At the r2SCAN on r2SCAN+rVV10 geometries level, a surface Pt atom (bonded to 9 Pt, and to O of the adsorbate; 1.1 Å below the adsorbate-free surface's top heavy atom) beside reacted acetic acid (split into C2H3O (on O and Pt) and OH (on Pt)) on Pt(111)-(2×2)-O (θ = 1/4, fcc sites) (surface concentration Γ = 0.94 nm⁻²) (remark: other products may be lower) shows a Q_Bader of Pt (ground state) of 0.30 e and an atoms-in-molecules (AIM) charge on Pt with the core vacancy present and its charge counted of 0.28 e.